First-principles data

Q: What does GFN1-xTB (tight binding) give for Al7P6Sb [Cm] (pressurized to 0.5 GPa)?
A: The average volume per atom is 21.7 Å3/atom.

Task: estimate the HSE06+D3 result for CBrAs [R3m] (biaxially strained by -1.5% in the (0001) plane).
Answer: average volume per atom 32.8 Å3/atom

Task: estimate the PBEsol result for Nb4W2Mo3 [P-3m1] (+0.5% biaxial strain in the (0001) plane) (remark: doubtful).
Answer: D(E) averaged from about 0.2 eV below to about 0.2 eV above E_F 0.559 states/eV per atom

Q: What does MN15-L give for MgCd3SeTe3 [P3m1] (-3.6% biaxial strain in the (0001) plane)?
A: The median optical excitation energy is 4.905 eV.

Task: estimate the HISS result for Rh2CoPtAl4 [R-3m] (biaxially strained by -1% in the (0001) plane).
Answer: total magnetic moment per atom 0.23 μB per atom

Task: estimate the LDA result for ZrCrP [Pnma].
Answer: total magnetic moment per atom 0.00 μB per atom

Q: What does MACE-MPA-0 (machine-learned potential) give for TaNbInB [P-3m1]?
A: The elastic stiffness coefficient c44 is 77.65 GPa, the ν (Hill average) is 0.292, the longitudinal sound speed in the polycrystalline material is 4.909 km/s, the transverse elastic wave velocity in the polycrystal is 2.661 km/s and the elastic-constant Debye temperature T_D is 347.0 K.

Q: What does r²SCAN give for IrCuAl [Imma]?
A: The heat of formation is -0.29 eV per atom.

Q: What does MS0 give for MgLaFe2Sb2 [P-3m1]?
A: The D(E) averaged from about 0.2 eV below to about 0.2 eV above E_F is 0.915 states/eV per atom, the spin polarization near the Fermi level is -64.08 % and the maximum spin magnetic moment on a single atom is 2.256 μ_B.

Task: estimate the PBEsol+DMFT result for SnMn2F6 [P-31m].
Answer: calculated band-gap energy 5.17 eV

Task: estimate the MACE-MPA-0 (machine-learned potential) result for K5PdAgO2 [P4/mmm].
Answer: lowest q = 0 optical phonon frequency ν_opt (minus sign if imaginary) 42.84 1/cm

Task: estimate the r²SCAN result for Cr4BC [I422] (+1.6% biaxial (001) strain at constant perpendicular cell length).
Answer: mean NN distance 2.163 Å, shortest Cr–neighbor distance in the first coordination shell 2.179 Å and longest Cr bond length in the first coordination shell 2.740 Å

Task: estimate the r2SCAN+D3(BJ) result for WSnS2Se2 [R3m] (at 4.5 GPa).
Answer: average volume per atom 19.8 Å3/atom

Q: What does rVV10 give for TiZr3SSe7 [P3m1] (biaxially strained by +1.2% in the (0001) plane)?
A: The energy difference ΔE with respect to the unstrained lattice is 2.639 meV atom⁻¹ and the average of the two in-plane principal stresses (tension taken as positive) is 1.431 GPa.

Task: estimate the mTASK result for Fe2PtPd3Ir2 [Pmmm].
Answer: total magnetic moment per atom 1.19 μB per atom

Task: estimate the WC result for ZrB12 [Fm-3m].
Answer: D(E) averaged from about 0.4 eV below to about 0.4 eV above E_F 0.101 states/eV per atom

Task: estimate the r²SCAN result for Co7Al [Fm-3m] (biaxially strained by +1.6% in the (001) plane).
Answer: D(E) averaged from about 0.2 eV below to about 0.2 eV above E_F 0.650 states/eV per atom, spin polarization near the Fermi level -60.20 %, maximum spin magnetic moment on a single atom 1.890 μ_B, energy difference ΔE with respect to the unstrained lattice 1.432 meV atom⁻¹ and average of the two in-plane principal stresses (tension taken as positive) 1.430 GPa

Task: estimate the LDA result for V4Fe5Ge [P4/mmm].
Answer: total magnetic moment per atom 0.33 μB per atom

Task: estimate the LDA (VWN) result for Ti2Si [I4/mcm].
Answer: calculated band-gap energy 0.00 eV

Q: What does r²SCAN give for Zr2Ni12Si7 [P-3]?
A: The average volume per atom is 12.2 Å3/atom.

Task: estimate the GLLB-SC result for GaAl3Sb4 [P-43m].
Answer: calculated band-gap energy 0.89 eV

Task: estimate the v2-sregTM result for RuMnIr6 [P4/mmm].
Answer: D(E) averaged from about 0.4 eV below to about 0.4 eV above E_F 0.871 states/eV per atom and maximum spin magnetic moment on a single atom 2.863 μ_B

Task: estimate the PET-OMat-S (machine-learned potential) result for Cu2ZnGeS4 [Ama2] (biaxially strained by +0.75% in the (100) plane).
Answer: average volume per atom 19.6 Å3/atom

Q: What does HSE06 give for CuAuSn [I4/mmm] (uniaxially strained by +3.6% along [100])?
A: The D(E) averaged from about 0.2 eV below to about 0.2 eV above E_F is 0.251 states/eV per atom, the energy difference ΔE with respect to the unstrained lattice is 6.856 meV atom⁻¹ and the tension-positive uniaxial stress is 3.230 GPa.